Computed values

ωB97M-V//ωB97X-D3(BJ) predicts that the gas-phase dissociative ionization e⁻ + SeCl(OMe) → SeCl⁺ + OCH3 + 2 e⁻ (remark: not checked against measurements) has a thermochemical onset at 0 K of 11.58 eV.
B2GP-PLYP-D3(BJ)//ωB97X-D3(BJ) predicts that the IrOCl3 + Cl channel of gas-phase IrOCl4 dissociation (remark: not checked against measurements) has a bond dissociation energy at 0 K of 1.29 eV.
TASK predicts that a near-interface H_i at the Al0.25Ga0.75N(0001)/Al2O3 interface (5.0 Å inside the amorphous Al2O3 from interface 1, where it meets the Ga face (0001) of Al0.25Ga0.75N, charge +1 geometry bonded to 1 O, charge -1 geometry bonded to 2 Al) (remark: one site in one model; its depth differs with its charge; the same calculation in HSE06 missed its lab check) has a Fermi level position above the Al0.25Ga0.75N VBM where the stable charge state changes between +1 and -1 of 2.59 eV.
r2SCAN on r2SCAN+rVV10 geometries predicts that a freestanding HfO2 membrane with (-111) faces and 6 cation layers, derived from the monoclinic P21/c polymorph (2 Hf of the second cation layer replaced by Dy, with 1 O vacancy, per 44 Å² cell, no adsorbates) (remark: not checked against measurements) has a solution energy (taking up bixbyite Dy2O3 and giving off monoclinic HfO2) of 0.497 eV per Dy and a doping-induced change in the vacuum level difference (dopant-side surface minus opposite surface) of -0.07 eV.
r2SCAN+rVV10 predicts that SiH2I2 adsorbed on the fluorinated α-Al2O3(0001) surface with a bridging F density of 15.3 nm⁻² (adsorbed without dissociation, 0.73/nm²) has a minimum nonbonded I(ads)···Al(surf) distance of 4.19 Å, a largest change in d(I–Si) from the free to the adsorbed molecule of 0.004 Å and a largest change in d(Si–H) from the free to the adsorbed molecule of -0.001 Å.
CCSD(T)//ωB97X-D3(BJ) gives gaseous CH2FCF2 (name: 1,1,2-trifluoroethyl radical) an IE_ad of 8.33 eV.
r2SCAN+rVV10 predicts that a freestanding (100)-oriented tetragonal HfO2 (P42/nmc) thin film with a thickness of 8 cation layers (indexed with a = 3.6 Å, b = 3.6 Å, c = 5.2 Å, 1 × (O → 2 F) per 37 Å² surface cell on each side) (remark: not checked against measurements; it may have no barrier to the lower form; only metastable; the k-mesh can miss a band edge) has an electron affinity from the bulk band edge for the surface with the higher vacuum level of 4.10 eV and an electron affinity E_vac − E_C (bulk E_C, lower of the two faces' vacuum levels) of 3.47 eV.
harmonic transition-state theory on RPBE//rev-vdW-DF2 predicts that the reaction AlH(CH3)2F* → Al(CH3)2F* + H* on Al-terminated RuAl(100) precovered with 13.0 F per nm² (1.07 nm² cell) (remark: the surface itself rearranges; the layer rearranges into a higher form than its reference, and a lower one may exist; no saddle, and the path may rise further) has a 200 °C forward rate constant, log10(k/s⁻¹) of 1.4, a 300 °C forward rate constant, log10(k/s⁻¹) of 3.2 and a 400 °C forward rate constant, log10(k/s⁻¹) of 4.4.
CCSD(T)//ωB97X-D3(BJ) gives the gas-phase dissociative ionization e⁻ + Sc(OH) → Sc⁺ + OH + 2 e⁻ (remark: not checked against measurements) a thermochemical onset at 0 K of 11.67 eV.
r2SCAN with HSE06 band edges predicts that a Fe-on-Al substitution (FeAl) in ordered In0.125Al0.875N (space group Cm, monoclinic) (ordered compound, not a random alloy, Wyckoff site 2a, 4 × N at d_avg = 1.91 Å) (remark: a charge may not be stable; this method missed its lab check) has a highest stable charge state of 2 e.
r2SCAN predicts that an O atom (bonded to 2 In and 1 Ga at 1.81 to 2.09 Å) in amorphous phase of In-Ga-Zn-O with 2:2:1 cation stoichiometry (defect-free, melt-quenched sample 6) (remark: such values missed their lab check; a learned potential made the glass) has a ¹⁷O quadrupole coupling C_Q (eQV_zz/h) of 5.23 MHz and an EFG asymmetry parameter η of 0.15.
transition-state theory with Eckart tunneling on ωB97M-V//ωB97X-D3(BJ) predicts that the gas-phase protolysis Cu(hfac)(vtms) + HCl → Cu(vtms)Cl + Hhfac (Hhfac: hexafluoroacetylacetone (enol), hfac: hexafluoroacetylacetonate, vtms: vinyltrimethylsilane, SiC5H12) (remark: this method missed its lab check on rates) has a log₁₀ of the second-order rate constant (cm³ molecule⁻¹ s⁻¹) in the infinite-pressure limit at 100 °C of -14.7, a log₁₀ of the second-order rate constant (cm³ molecule⁻¹ s⁻¹) in the infinite-pressure limit at 200 °C of -14.5, a log₁₀ of the second-order rate constant (cm³ molecule⁻¹ s⁻¹) in the infinite-pressure limit at 300 °C of -14.4 and a log₁₀ of the second-order rate constant (cm³ molecule⁻¹ s⁻¹) in the infinite-pressure limit at 400 °C of -14.3.
CCSD(T)//ωB97X-D3(BJ) gives the reaction BFCl(g) + e⁻ → BCl⁺(g) + F(g) + 2e⁻ (remark: not checked against measurements) a thermochemical onset at 0 K of 15.24 eV.
r2SCAN+rVV10 gives a (001)-oriented SrRuO3/P4mm-PbTiO3/SrRuO3 heterostructure with RuO2-terminated electrodes under short-circuit boundary conditions (film: 9 cation layers, termination: PbO, electrodes: SrRuO3 (cubic perovskite) strained to the film, model: abrupt single-domain) (remark: not checked against measurements) a min. principal electrode strain for lattice matching to the film (tensile > 0) of -1.0 % and a max. principal electrode strain for lattice matching to the film (tensile > 0) of -1.0 %.
PBEsol on r2SCAN+rVV10 geometries gives a free-standing (110) film of 4 cation layers cut from rutile (P42/mnm) TiO2 (2×1 cell, with 2 H2O taken up on each face per 38 Å² cell) (remark: the same calculation in r2SCAN+rVV10 missed its lab check) a surface energy γ (mean of both faces, relative to the crystal and free H2O at 0 K) of -0.29 J m-2 and an E_ads per H2O on the clean slab (negative if exothermic) of -0.976 eV.
rev-vdW-DF2 predicts that the band of the antisymmetric N-H stretch of weakly hydrogen-bonded NH2 bonded to Si (2 modes per cell) at the reacting site before the step N-H* + SiMe3Cl → N-SiMe2Cl* + CH4 on (0001) surface of β-Si3N4 bearing 6.0 NH2 and 6.0 NH per square nanometer (A_cell = 1.5 nm²) (remark: not checked against measurements) has an integrated IR absorption intensity per cell, polarised along the surface normal of 7.3 km/mol.
ωB97M-V/SMD//B3LYP-D4 with 12 explicit outer waters plus a DLPNO-CCSD(T) correction found without them gives the aqueous acid–base equilibrium [Hf(C2H5NO2)(OH)4(H2O)] ⇌ [Hf(C2H4NO2)(OH)4]⁻ + H⁺ + H2O (ligand, in any protonation state: glycinate) (remark: the same calculation in ωB97M-V/SMD missed its lab check; the method's mean absolute error on like measurements is 1.9 log units) a negative base-10 logarithm of the acid dissociation constant at 25 °C of 5.4.
scalar-relativistic PBE0 predicts that a two-atom system of uncharged N and Se in free space (lowest-lying state found, measured from the free-atom dissociation limit) (remark: not checked against measurements) has a V(r = 0.9 Å) of 62.15 eV, a V(r = 1 Å) of 34.29 eV, a V(r = 1.1 Å) of 17.28 eV, a V(r = 1.2 Å) of 7.197 eV, a V(r = 1.3 Å) of 1.436 eV and a V(r = 1.4 Å) of -1.669 eV.
transition-state theory on r2SCAN+rVV10 gives the reaction O-SiH2(NEt2)* + H2O + H2O → O-SiH2(OH)* + HNEt2 + H2O (co-reactant's ligand exchange; following O-H* + SiH2(NEt2)2 → O-SiH2(NEt2)* + HNEt2; the grafted Si is bonded to one O of the surface) on α-cristobalite SiO2(101) with 4.9 single Si-OH groups per nm² (lateral cell area of 1.63 nm²) (remark: this method missed its lab check on barriers; a higher saddle may lie on the way) a log₁₀ of the first-order rate constant for reaction from the adsorbed state, in s⁻¹, at 100 °C of -0.2, a log₁₀ of the first-order rate constant for reaction from the adsorbed state, in s⁻¹, at 200 °C of 2.1, a log₁₀ of the first-order rate constant for reaction from the adsorbed state, in s⁻¹, at 300 °C of 3.6 and a log₁₀ of the first-order rate constant for reaction from the adsorbed state, in s⁻¹, at 400 °C of 4.7.
a collision-limit estimate on CCSD(T)//PBE0-D3(BJ) gives the gas-phase reaction NiCl2(OH2) → NiCl2 + H2O (remark: not checked against measurements; the program warned about an electronic state) a log10 k_∞ (s⁻¹), upper bound, 200 °C of 5.7, a log10 k_∞ (s⁻¹), upper bound, 300 °C of 7.4 and a log10 k_∞ (s⁻¹), upper bound, 400 °C of 8.6.
r2SCAN+rVV10 on rev-vdW-DF2 geometries predicts that an ordered monolayer of the phosphonic acid C4H11O3P (R-PO(OH)2 → RPO3H* + ½ H2, R = butyl) on clean Co(0001) (molecular coverage 3.17 nm⁻², 1 per periodic cell) (remark: this kind of calculation missed its lab check; such changes were mostly too negative) has a change in work function after coating (Δφ) of -2.00 eV.
detailed balance with unit sticking on rev-vdW-DF2 gives a C2H2 surface species on ScSi(010) with Sc and Si in the topmost layer (axis lengths c < a < b) (remark: this method missed its lab check on binding energies; the program warned about an electronic state) a log10 k_des (s⁻¹) at 200 °C of -4.8, a log10 k_des (s⁻¹) at 300 °C of -1.0 and a log10 k_des (s⁻¹) at 400 °C of 1.6.
transition-state theory on optB88-vdW//r2SCAN+rVV10 gives the reaction Si-H* + Ru(EtCp)(dmpd) → Si-Ru(dmpd)* + EtCpH (with further changes of bonds; Ru(EtCp)(dmpd) = (2,4-dimethylpentadienyl)(ethylcyclopentadienyl)ruthenium) on Si(100)-(2×1) with two H per dimer, one on each dimer atom (1.18 nm² slab cell, gas phase at 10 Pa) (remark: r2SCAN+rVV10 missed its lab check on sticking probabilities; a lower path may exist; crowded by its periodic images; other bonds change too; the saddle covers only part of the step; with estimated vibrations) a common logarithm of the net per-site reaction rate in s⁻¹ at 150 °C, competition from other reactions ignored of -9.2, a common logarithm of the net per-site reaction rate in s⁻¹ at 250 °C, competition from other reactions ignored of -7.6, a common logarithm of the net per-site reaction rate in s⁻¹ at 350 °C, competition from other reactions ignored of -6.4 and a common logarithm of the net per-site reaction rate in s⁻¹ at 450 °C, competition from other reactions ignored of -5.6.
ωB97M-V/C-PCM//B3LYP-D4 with no outer waters predicts that the aqueous equilibrium [Ru(H2O)6]³⁺ + C6H5O7³⁻ ⇌ [Ru(C6H5O7)(H2O)3] + 3 H2O (ligand, in any protonation state: citrate) (remark: the same calculation in ωB97M-V/SMD missed its lab check) has a log10 of the stability constant at 25 °C of 63.1.
r2SCAN gives wurtzite AlN alloyed with B at 4.17% of the cation sites ((0001) film with ε_xx = ε_yy = +3% in the film plane, one Al46B2N48 SQS supercell, all dipoles reversed together via the layered hexagonal structure) (remark: not checked against measurements) a ΔE_sw (switching barrier) of 239.6 meV per formula unit and a reaction energy of polarization switching, E_final − E_initial, without dopant rearrangement of 0.0 meV per formula unit.
binary-encounter-Bethe (BEB) theory on Hartree-Fock orbitals with an ωB97M-V threshold predicts that gaseous Ru(CO)3(PMe3) (name: tricarbonyl(trimethylphosphine)ruthenium) (remark: not checked against measurements; Hartree-Fock's electronic state may differ from DFT's) has a total electron-impact ionization cross section at 50 eV of 22.9 Å², a total electron-impact ionization cross section at 70 eV of 24.8 Å², a total electron-impact ionization cross section at 100 eV of 24.7 Å², a total electron-impact ionization cross section at 200 eV of 20.2 Å², a total electron-impact ionization cross section at 500 eV of 12.2 Å² and a total electron-impact ionization cross section at 1000 eV of 7.48 Å².
RPBE gives NiAl (CsCl structure) Σ3 (111)[1-10] STGB containing Cu substituted for Al (1.76 solute atoms/nm²) (remark: not checked against measurements; the solute's site lies off the boundary plane) an E_seg (best site, relative to the matching site in bulk NiAl, negative if bound) of 0.02 eV.
PBEsol predicts that La/Cl co-substituted rutile TiO2 (2 Ti-site La and 2 O-site Cl per 8 f.u.) (lowest in energy of the arrangements tried, relaxed to σ_ij = 0, P1 space group, indexed on the ideal rutile cell with a ≤ b) (remark: the same calculation in PBEsol on the r2SCAN+rVV10 structure missed its lab check; the rutile cell is probably only metastable; the rutile cell is partly reconstructed) has a high-frequency dielectric constant along a of 5.15, an ε_∞ along b of 5.14 and an ε^∞_cc of 5.58.
HSE06 predicts that a Ga vacancy (VGa) in monoclinic Ga2O3 (Ga sublattice position coordinated by 4 O atoms, mean separation 1.84 Å, total spin magnetization 1 μB (charge state -2), 0 μB (charge state -3), metastable state of the -3 defect) (remark: one charge is never the lowest (negative U); an unsure charge correction; such barriers missed their lab check, and real ones can be far lower) has a classical electron capture barrier at charge -2 from the configuration coordinate diagram of 0.06 eV and an E_b (Marcus), electron capture, q = -2 of 0.07 eV.
HSE06 gives wurtzite BeO with Mg on 8.33% of the cation sites (stress-free, one quasi-random Be44Mg4O48 cell) (remark: not checked against measurements) a κ_⊥ (static, perpendicular to c, fixed strain) of 6.98, an ε_∥(0) for E ∥ c at fixed strain of 8.00, an ε∞ (E ⊥ c) of 2.92 and an ion-clamped dielectric constant parallel to c of 2.97.
PBE0-D3(BJ)/SMD//B3LYP-D4 predicts that Si–O bond cleavage in Si(OSiH3)F2-OSiH3 (SiO2 cluster model) by acetic acid in aqueous solution (1 M etchant, 3 more waters treated explicitly, associative channel) (remark: this method missed its lab check) has a ΔG‡(25 °C, largest rise from reactants or any earlier minimum) of 84.3 kJ mol⁻¹ and a lg(k/s⁻¹) per bond from Eyring theory at 25 °C and c(etchant) = 1 mol/L of -2.0.
PBE0-D3(BJ)//ωB97X-D3(BJ) gives gaseous GeCl(NH2) (name: amidochlorogermanium) (remark: not checked against measurements) an ionisation energy (vertical) of 9.84 eV, an IE_ad of 9.41 eV, an EA_vert of 0.13 eV, an adiabatic electron affinity of 0.57 eV and a VDE (anion) of 1.35 eV.